First-principles data

Formula & Symmetry & System & Theory & Result \\
\hline
Pt$_{10}$CuNi & Imm2 & - & PET-OMat-S (machine-learned potential) & isotropic shear modulus μ (Hill approximation) 45.92 GPa; modulus of elasticity (Hill average) 128.9 GPa; max. Γ phonon freq. (computed cell) 183.8 cm⁻¹; formation energy referenced to the P$\bar{6}$2m phases of Pt$_5$Ni and Pt$_5$Cu -0.133 meV per atom; ν$_{VRH}$ 0.404; longitudinal wave speed c$_L$ in a polycrystal 3.876 km/s \\
Na$_4$AuIBrCl & P2/m & -1.6% uniaxial deformation along [001] & r²SCAN & distance from gold to the furthest atom in its first coordination sphere 3.030 angstrom; mean strain normal to the load axis 0.489 % \\